1. WMoSi4 [C2/m], (100) surface, 7.8 Å film: PBEsol surface energy 2.67 J/m²
2. orthorhombic titanium monoselenide (TiSe) [Pnma], (001)-oriented surface, film 9.3 angstroms in thickness: LDA calculated band gap 0.00 eV